compound	system	method	remark	d$_{TS}$(Cl-H), breaking bond [Å]	imaginary frequency of the transition state (magnitude, rigid slab) [cm^-1]	Q$_{ads}$^TS (Bader, net) [e]	ΔE$_{ZPE}$‡ for the forward reaction [eV]
the reaction HCl* → Cl* + H* on Ir(111) precovered with 7.8 Cl per nm²	1.03 nm² cell	rev-vdW-DF2	the search may have missed a lower arrangement of the layer	1.47	490	-0.02	-0.09